thallium indium sulfide (TlInS2) (space group P63/mmc) was studied in r2SCAN meta-GGA, where its formation energy equals -0.70 eV per atom.

AsGeTa (space group Pnma) was studied in r2SCAN meta-GGA, where its formation energy equals -0.34 eV per atom.